Computed values

According to DFT-r2SCAN, Ni₄CoLa (Cmmm, #65) has a magnetic moment per atom of 0.50 μB per atom.